Calculations on the (001) surface of rutile HfO2 (P42/mnm) (8.1 Å film) with HSE06@PBE yield an ionization potential (IP) of 6.48 eV.
Measurements on SnO (P4/nmm) find an ionisation energy of 4.65 eV (film, p-type, measured in air, photoelectron spectroscopy in air). Calculations on a nanosheet of α-tin monoxide (P4/nmm, #129) (5 layers thick) with r2SCAN+D3(BJ) yield an ionization potential (IP) of 4.27 eV.
With DFT-r2SCAN, we obtain for a (10-10)-oriented hexagonal ordered Hg0.5Zn0.5S surface (P6_3mc, #186) (thickness t = 6.8 Å) an ionization potential (IP) of 5.74 eV.
With PW91, we obtain for a (11-20)-oriented trigonal Ga2 N1 P1 surface (P3m1, #156) (thickness t = 3.5 Å) an ionization potential (IP) of 5.51 eV.
With HSE06@PBE, we obtain for a sheet of BiTeCl (P63mc) (3 layers) (remark: doubtful: the step to a band edge, which was taken from another method's bands, may not hold here) an ionization potential (IP) of 7.22 eV.
Calculations on a sheet of 1T-HfSe2 (P-3m1) (5 layers) with PBE0@PBE yield an ionization potential (IP) of 6.25 eV.
With DFT-PBEsol, we obtain for a (11-20)-oriented rhombohedral Al2 Ga1 In2 P5 surface (R3m, #160) (thickness t = 4.0 Å) an ionization potential (IP) of 5.71 eV.
With DFT-HSE06, we obtain for a nanosheet of Mo1 O8 V2 (remark: doubtful) an ionization potential (IP) of 9.40 eV.